DFT results

Task: estimate the DFT (PBEsol) result for the band of the antisymmetric Si-O stretch of O bonded to two Si (one mode per cell) at the reacting site after the step O-H* + SiMe3(OEt) → O-SiMe3* + EtOH on amorphous SiO2 surface with 4.1 OH groups per nm² (1.5 nm² cell) (remark: one small patch, and a learned potential made the glass; the product may have lower forms).
Answer: average length of the stretching bonds 1.648 angstrom

Q: What does DFT (PBEsol) give for Fe on Hf's site in monoclinic HfO2 [P21/c] (charge -1, 5 unpaired electrons)?
A: The Fe–O distance (7th nearest O atom) is 2.37 angstrom and the spring constant along the line from iron to the 7th closest oxygen atom is -1.7 eV/Å².

Q: What does ωB97X-D3(BJ) give for the product complex of the gas-phase ligand exchange MoCp2Cl2 + AlH3 → MoHCp2Cl + AlH2Cl (singlet)?
A: The Al–Cl distance (bond formed in the reaction) is 2.16 angstrom and the MBO(Al–Cl) for the bond formed during the reaction is 0.96.

Task: estimate the RPBE//rev-vdW-DF2 result for Ti(HCl)(NH2)* → Ti(NH2)* + HCl* on N/Ti-terminated TiN(100) (remark: freeing the products takes more than this barrier; a reactant or product has no intact minimum).
Answer: forward barrier E_a,fwd, referenced to the adsorbed reactant 0.34 eV

Q: What does ωB97M-V//ωB97X-D3(BJ) give for the breakup of the free negative ion Te(CF3)Cl⁻ into Te(CF3) and Cl⁻ fragments (remark: not checked against measurements)?
A: The ΔE of dissociation at 0 K is 1.00 eV.

Task: estimate the r2SCAN meta-GGA result for [1-210]-tilt (50-51) symmetric grain boundary in hexagonal close-packed ruthenium (remark: not checked against measurements).
Answer: work of separation (W_sep) 5.02 J m-2

Task: estimate the ωB97M-V//PBE0-D3(BJ) result for the gas-phase reaction Zn(NHMe)2 → ZnH(NHMe) + HN=CH2 (remark: not checked against measurements).
Answer: enthalpy change of the reaction at 298 K 105.4 kJ mol⁻¹, reaction Gibbs free energy at 298 K and 1 bar 60 kJ mol⁻¹, reaction Gibbs free energy at 500 K and 1 bar 27 kJ mol⁻¹ and reaction Gibbs free energy at 700 K and 1 bar -5 kJ mol⁻¹

Task: estimate the rev-vdW-DF2//r2SCAN+rVV10 result for the etch step (*Si)(*SiH)SiF2 + HF(g) → (*Si)SiF3 + *SiH2 (HF breaking the Si-Si chain bond; once the site has reacted with 1 HF) on Si(110):H (1 H per top Si) (1.25 nm² cell) (remark: r2SCAN+rVV10 missed its lab check on barriers).
Answer: activation energy from the adsorbed state 1.19 eV, TS energy relative to isolated reactants 0.94 eV and backward activation energy E_a,b 1.52 eV

Task: estimate the HSE06 ΔSCF result for an O atom (bonded to 2 Si at 1.65 to 1.66 Å with an angle of 139°; 2.6 Å from the defect's centre; 2.9 Å into the amorphous SiO2 from the Si/SiO2 interface at the channel's upper face) at an O vacancy (charge 0; 2.2 Å into the amorphous SiO2 from the Si/SiO2 interface at the channel's upper face) in a stack of HfO2 on Si(001) with an interfacial SiO2 layer (remark: atoms' shifts narrowly missed their lab check; one small model of the interface).
Answer: O 1s BE shift vs. the mean BE inside defect-free a-SiO2 on the channel's top surface -0.36 eV

Task: estimate the RPBE//rev-vdW-DF2 result for the reaction Ir(chd)* + O* → Ir(cyclo[CH2CHCHCHCHCH])* + OH* on Ir(211) (chd: 1,3-cyclohexadiene) (remark: this method puts whole depositions too far uphill).
Answer: Δ_rE for separately adsorbed species -0.21 eV

Q: What does ωB97X-D3(BJ) give for the transition state of the gas-phase protolysis NbI5 + N2H4 → Nb(NH2NH)I4 + HI (singlet path, step 1 of 2)?
A: The magnitude of ν_imag is 50 cm^-1, the r_I–H (extra reactant–reactant bond) is 2.39 angstrom, the Mayer bond order of the additional I–H bond between the two reactants is 0.22 and the overall charge on the first reactant's atoms by Hirshfeld (stockholder) partitioning is -0.32 e.

Task: estimate the DFT (PBEsol) result for B at the symmetric Σ11 (113)[1-10] tilt GB in face-centered cubic Rh (1.19 solute atoms per nm²) (remark: the same calculation in r2SCAN missed its lab check).
Answer: minimum segregation energy over all sites, relative to the most stable bulk Rh site (negative if bound) -0.98 eV

Q: What does PBEsol on rescaled r2SCAN geometries give for Ar trapped at a vacancy in Mo [Im-3m] (Ar next to 14 Mo, including the vacancy's formation, Ar taken from Ar gas) (remark: not checked against measurements)?
A: The solution energy without ZPE correction is 7.76 eV and the zero-point-corrected dissolution energy (zero-point term from r²SCAN) is 7.79 eV.

Q: What does r2SCAN+rVV10 with PBEsol's Born charges and ε∞ give for Sr-site-substituted SrZrO3 in the perovskite structure (4 Ba per 8 f.u.) (one quasi-random cell, stress-free, space group Pmm2, pseudocubic axes a ≤ b ≤ c, single domain at 0 K and fixed strain) (remark: this method missed its lab check; a very soft mode makes the permittivity uncertain along one axis)?
A: The average static dielectric constant is 45.7, the static dielectric constant ε_0 in the a direction is 51.4, the zero-frequency dielectric constant for E ∥ b is 44.5 and the static permittivity parallel to the c axis is 41.2.

Task: estimate the LAK result for CrB-type strontium monosilicide (r2SCAN structure, axes c < a < b).
Answer: average carrier speed at the Fermi level 4.64 ×10⁵ m/s

Task: estimate the LAK ΔSCF on r2SCAN geometries result for an O atom (bonded to 1 Ti at 1.78 Å and 1 Zr at 2.04 Å with an angle of 149°; 2.0 Å from the defect's centre; 2.0 Å into the monoclinic ZrO2(010) from the electrode's outer plane) at a Ti vacancy (in the electrode's outer plane) in a stack of monoclinic ZrO2(010) between TiN(001) electrodes with 5.5 more O per nm² (remark: atoms' shifts narrowly missed their lab check; one small model of the interface; includes a wider rearrangement of the stack; atoms move off their sites; the oxide's binding energies are probably too high).
Answer: BE(O 1s) from the Fermi level after calibration against a single measured line 530.24 eV

Q: What does r2SCAN meta-GGA give for a vacancy on the Ge sublattice of rutile germania (charge -4) (remark: a lower structure may have been missed; this charge state may not be the stable one)?
A: The d(vac–O) for the 6 O atoms closest to the vacancy is 1.99 angstrom.

Q: What does rev-vdW-DF2//r2SCAN+rVV10 give for the reaction Y(hfac)2* + F* + Hhfac(g) → Y(hfac)3* + HF(g) at a top Y atom (originally bonded to 3 O and 3 F) on fluorinated (111) surface of cubic bixbyite Y2O3, 3.1 F atoms/nm² (1.94 nm² cell) (remark: not checked against measurements; a state may be metastable)?
A: The reaction energy for uptake of the ligand is 1.06 eV.

Task: estimate the LC-ωPBE-D3(BJ)/SMD//B3LYP-D4 result for aqueous V-O scission with HF2⁻ as the etching species (VO(OH)2-OVO(OH)2 cluster for V2O5) (3 further explicit waters, etchant at 1 mol/L, a path on which the metal first binds the new group) (remark: this method missed its lab check; includes the metal's uptake of water; the metal may hold too few waters; forms with a further bridge, which can be much lower, were left out).
Answer: complexation free energy at 25 °C (reactant complex minus separated reactants) 16.6 kJ mol⁻¹, relative Gibbs energy of TS1 (V-F bond forming and H transfer, 25 °C, separated reactants taken as zero) 47.8 kJ mol⁻¹, Gibbs energy change at 25 °C from the separated reactants to the first intermediate (bond uncleaved, metal bearing a new group other than water) -1.4 kJ mol⁻¹, Gibbs free energy of TS2 (V–F bond formation with H transfer) relative to the separated reactants at 25 °C 19.1 kJ mol⁻¹, Gibbs free energy of the second intermediate (bond intact, new non-water ligand on the metal) relative to the separated reactants at 25 °C 15.8 kJ mol⁻¹ and relative Gibbs energy of TS3 (V-O scission, 25 °C, separated reactants = 0) 21.0 kJ mol⁻¹

Task: estimate the RPBE-D3//r2SCAN+rVV10 result for atomic O adsorbed on bare hexagonal La2O3(0001) (coverage 0.83 per nm²) (remark: not checked against measurements).
Answer: adsorption energy, negative when adsorption is favourable -2.67 eV and energy of adsorption from half an isolated O2 molecule 0.23 eV

Q: What does r2SCAN+rVV10 give for a shorted PbTiO3 FeCAP (P4mm phase, (001) orientation) with MoO2-terminated SrMoO3(001) on both sides (17 cation planes thick, ending in PbO, cubic perovskite SrMoO3 strained to fit the film, abrupt single-domain model) (remark: not checked against measurements; sensitive to the k-mesh; carriers spilled into the film in r2SCAN+rVV10, so barriers and fields reflect a pinned band edge, not the interface)?
A: The out-of-plane E-field in the film (negative if depolarizing) is -2.8 MV/cm.

Task: estimate the DD-PBE0 result for oxygen interstitial (O_i) in a-In-Ga-Zn-O with In:Ga:Zn = 1:3:6 (at a site where it rests at charge 0 as a peroxide ion, with O bonded to Zn at 1.97 Å, In at 2.19 Å, and O bonded to Ga at 1.86 Å, Zn at 2.13 Å, Zn at 2.23 Å) (remark: a learned potential made the glass; not checked against measurements, and a related check on crystals missed; one site in one model).
Answer: E_c − ε(0/2-) 1.71 eV and ε(0/2-) − E_v 1.99 eV

Q: What does B2GP-PLYP-D3(BJ)//ωB97X-D3(BJ) give for the gas-phase dissociation PtF5 → PtF4 + F (remark: not checked against measurements)?
A: The dissociation energy at 0 K is 1.31 eV.

Q: What does r2SCAN on HSE06 geometries give for the V_{Si}-Ti_{Si} associate in 4H-silicon carbide (4H polytype, charge -2, spin 1, on the hexagonal site of Si and the quasi-cubic site of Si, about Cs symmetry, nucleus: Si with 4 C at 1.83 to 1.91 Å, 1.83 Å from the atom with the most spin, mean of 2 alike, the 2nd highest in isotropic coupling's size of 3 such)?
A: The Voronoi spin population of the atom is 0.005 electrons.